AlSb (F-43m), recoiling Al atom, bonded to 4 Sb, 144-atom cell at 0 K, kicked along [0.27 -0.77 1], 48° from pointing at a bonded neighbour, on a line that passes 1.1 Å from the Al atom 4.2 Å ahead, one trajectory after a recoil of 9.95 eV / r2SCAN molecular dynamics / PKA kinetic energy at t = 405.86 fs: 0.21 eV / PKA kinetic energy at t = 610.39 fs: 0.21 eV